Computed values

compound; space group; system; functional; density of states N(E) averaged over approximately EF ± 0.4 eV [states/eV per atom]
RuNiSi4; P4/mmm; palladium-on-ruthenium substitution (Pd_Ru), 1 in every 4 substituted; DFT (PBE); 0.283
C14 Mg2Y; P6_3/mmc; -; DFT (r2SCAN); 0.966